DFT results

| Compound | Symmetry | System | experiment | Theory | Remark | Result |
|---|---|---|---|---|---|---|
| InGaPAs | P3m1 | -2% uniaxial strain along [0001] | - | PET-OMat-S (machine-learned potential) | without LO-TO splitting | top zone-centre optical mode 333 cm-1 |
| NaCl-type LaO | - | - | - | GGA-PBE | - | cell volume per atom 17.2 Å^3/atom |
| tetragonal Ba₂ZrHfO₆ | P4/mmm | - | - | GGA-PBEsol | - | formation energy -3.44 eV per atom |
| monoclinic Rb₄Pd₃Ni₃S₈ | C2 | +2% biaxial strain in the (001) plane, other dimensions held | - | HSE | - | calculated band gap 2.36 eV |
| monoclinic In₃SbS₂Se₄ | Cm | - | - | PBE+D3(BJ) | - | lattice parameter a 6.907 Å; b-axis length 3.919 Å; c lattice constant 18.56 Å; calculated density 5.596 g/cc; average nearest-neighbor distance 2.655 Å; angle β between the conventional lattice vectors a and c 90.42 ° |
| orthorhombic KYSn₂O₆ | Amm2 | started as Cm | - | r²SCAN | - | calculated density 5.782 g/cc; average nearest-neighbor distance 2.132 Å; lattice parameter a 8.098 Å; b-axis length 5.674 Å; c lattice constant 5.768 Å; shortest interatomic distance involving Sn 2.006 Å |
| B2 TiAu | Pm-3m | - | - | GGA-PBEsol | - | net spin moment 0.38 μB per atom |
| SnSi3C4 | P-43m | +1% uniaxial strain along [111] | - | GGA-PBE | - | energy difference ΔE with respect to the unstrained lattice 1.497 meV/atom; longitudinal stress in uniaxial tension (+) or compression (−) 4.109 GPa |
| hcp Zn | - | +2% uniaxial strain along [0001] | - | r²SCAN | - | min. optical phonon freq. at Γ (imag. as negative) 73.94 cm-1 |
| trigonal Co₁₁Pd₃ | P3m1 | - | - | GGA-PBEsol | - | net spin moment 1.41 μB per atom |
| hexagonal SbTaBi₂Br₂ | P-6m2 | on the lattice of SbTaBi2Cl2 | - | PBE+D3(BJ) | - | average DOS within approximately ±0.2 eV of the Fermi level 0.462 states/eV per atom |
| trigonal GaYN₂ | P3m1 | - | - | SevenNet-0+D3(BJ) (machine-learned potential) | doubtful: it relaxed to a cell whose proportions differ from the given one's by over 8% | Voigt–Reuss–Hill shear modulus 30.00 GPa; Hill-averaged Young's modulus 83.24 GPa; elastic tensor component C11 174.0 GPa; elastic tensor component C12 107.5 GPa; elastic tensor component C13 111.8 GPa; elastic tensor component C33 123.8 GPa |
| cubic Pd | Fm-3m | - | bulk modulus = 195 GPa (fcc, 0 K) | r²SCAN | - | bulk modulus 186 GPa |
| orthorhombic Ni₄Zr₂Si₄Ge | Ibam | - | - | GGA-PBE | - | formation energy -0.52 eV per atom |
| fluorite-type SrCl₂ | - | +2% biaxial strain in the (001) plane, other dimensions held | - | GGA-PBEsol | without LO-TO splitting | top zone-centre optical mode 176 cm-1 |
| ZrNb7 | P2/m | -0.75% biaxial strain in the (100) plane | - | SevenNet-0 (machine-learned potential) | - | cell volume per atom 18.7 Å^3/atom |